Calculations on Th7Ge2S6 in Fm-3m with r2SCAN yield a calculated density of 8.23 g/cm^3, an energy above the lowest-energy combination of other phases of 45 meV/atom, an E_coh of 6.25 eV/atom and a Fermi-level density of states of 0.57 per eV per atom.
With r2SCAN, we obtain for Ca3Mg8RuRh3(001) in I4/mmm, #139 an E_surf of 1.03 J m-2.